SiH2Cl2 adsorbed on Mo(110), with half a layer of O in threefold hollows (2×1), coverage 0.89 per nm², intact by r2SCAN+rVV10 (remark: at best metastable, as a reacted form is lower in r2SCAN+rVV10) -> smallest interatomic distance between non-bonded adsorbate Cl and surface Mo atoms 3.29 angstrom, largest change in Si-Cl bond length on adsorption 0.018 angstrom, largest change in Si-H bond length on adsorption -0.005 angstrom